According to GFN1-xTB (tight binding), N substituting for C (site 2 of 8) in TaSi3C4 (P3m1) (4.17% N) (remark: doubtful: the average over energy may be far from the value at the Fermi level itself, and can even change the other way) has a density of states within about 0.4 eV of the Fermi level of 0.295 states/eV per atom.
According to DFT (PBE), Ge replacing Al (Ge_{Al}) (site 1 of 2) in Al2GaBSb4 (P3m1) (1 in 8) has a density of states within about 0.4 eV of the Fermi level of 0.130 states/eV per atom.
According to DFT (PBE), Cr substituting for Fe in V2MnFe (P4/mmm) (25% Cr) has a density of states within about 0.4 eV of the Fermi level of 0.756 states/eV per atom, a spin polarisation near the Fermi level of 14.72 %, a net spin moment of the cell of 0.675 μB and a largest spin moment on one atom of 0.425 μB.
According to rev-vdW-DF2, a neutral Ti vacancy (V_{Ti}) in WTiSi4 (F222) (36-atom cell) has a density of states within about 0.4 eV of the Fermi level of 0.316 states/eV per atom.
According to AM05, a neutral N-on-C antisite in Zr3CN2 (P-3m1) (36-atom cell) has a density of states within about 0.4 eV of the Fermi level of 0.276 states/eV per atom.
At the WC level, a neutral W vacancy (V_{W}) in WTaTe4 (P-6m2) (24-atom cell) shows a density of states within about 0.4 eV of the Fermi level of 0.691 states/eV per atom.
At the DFT (PBEsol) level, ordered Hf0.25Zr0.75C (Cmmm) shows a density of states within about 0.4 eV of the Fermi level of 0.163 states/eV per atom.
According to DFT (PBE), B2 rhodium aluminide (Pm-3m) (remark: doubtful) has a density of states within about 0.4 eV of the Fermi level of 0.306 states/eV per atom.
At the RPBE level, W replacing Nb (W_{Nb}) in MoNbN2 (Pmm2) (1 in 8) shows a density of states within about 0.4 eV of the Fermi level of 0.418 states/eV per atom.
According to DFT (LDA), a neutral Hf vacancy (V_{Hf}) in MgZn2-type Al2Hf (36-atom cell) has a density of states within about 0.4 eV of the Fermi level of 0.363 states/eV per atom.
According to DFT (r2SCAN), Ti5Ge3 (P63/mcm) has a density of states within about 0.4 eV of the Fermi level of 0.647 states/eV per atom.
At the AM05 level, Sc replacing Nb (Sc_{Nb}) in Al3Nb2Hf3 (P6_3/mcm) (12.5% Sc) shows a density of states within about 0.4 eV of the Fermi level of 0.775 states/eV per atom.
At the DFT (r2SCAN) level, a neutral Co vacancy (V_{Co}) (next to 6 Co, 4 Mn and 2 Ni) in NiCo2Mn (Pmm2) (32-atom cell) shows a density of states within about 0.4 eV of the Fermi level of 0.794 states/eV per atom, a spin polarisation near the Fermi level of -58.22 %, a net spin moment of the cell of 60.59 μB and a largest spin moment on one atom of 3.451 μB.
At the DFT (r2SCAN) level, a neutral Y vacancy (V_{Y}) in a sheet of YCI (24-atom cell) shows a density of states within about 0.4 eV of the Fermi level of 0.204 states/eV per atom.
At the DFT (PBE) level, Ni9Fe2Mn (P4/mmm) shows a density of states within about 0.4 eV of the Fermi level of 0.804 states/eV per atom, a spin polarisation near the Fermi level of -34.51 % and a largest spin moment on one atom of 3.208 μB.
At the DFT (r2SCAN) level, Ta replacing W (Ta_{W}) in ordered W0.25Mo0.75C (Imm2) (1 in 4) shows a density of states within about 0.4 eV of the Fermi level of 0.215 states/eV per atom.
At the DFT (LDA) level, a neutral Nb-on-W antisite in NbWO4 (Cmmm) (24-atom cell) shows a density of states within about 0.4 eV of the Fermi level of 0.427 states/eV per atom.
According to LAK, WNbTa8C10 (P2/m) has a density of states within about 0.4 eV of the Fermi level of 0.325 states/eV per atom.
At the rev-vdW-DF2 level, theta-tantalum nitride (P-6m2) shows a density of states within about 0.4 eV of the Fermi level of 0.052 states/eV per atom.
At the DFT (r2SCAN) level, a neutral O interstitial in HfRuP (P31m) (27-atom cell) shows a density of states within about 0.4 eV of the Fermi level of 0.383 states/eV per atom.
At the DFT (PBEsol) level, neutral As on the Zn site (As_{Zn}) in tetragonal Zn2BaAs2 (25-atom cell) shows a density of states within about 0.4 eV of the Fermi level of 0.163 states/eV per atom.
According to DFT (PBEsol), Al2NiAg (P2/m) has a density of states within about 0.4 eV of the Fermi level of 0.402 states/eV per atom.
At the SCAN level, Sr2Ba2IrRhO8 (Amm2) shows a density of states within about 0.4 eV of the Fermi level of 0.308 states/eV per atom, a spin polarisation near the Fermi level of -51.81 % and a largest spin moment on one atom of 0.867 μB.
At the optB86b-vdW level, P substituting for S (next to 1 Mo and 2 Ta) in a sheet of TaMoS4 (4.17% P) shows a density of states within about 0.4 eV of the Fermi level of 0.472 states/eV per atom.